Simulation summary

Crystal  Symmetry  Case  Method  Lowest optical phonon at the zone centre (negative if imaginary) [cm⁻¹]
tetragonal Cr3Ta4  I4/mmm, #139  -  r2SCAN  33.90
4H-Ag  P6_3/mmc, #194  -  LDA  55.40
vacancy-ordered double perovskite Cs2HfBr6  Fm-3m  -  HSE06  22.50
orthorhombic Zn2Ni3CdMg2  Immm, #71  on the lattice of Mg2CdPd3Zn2  HSE06  68.78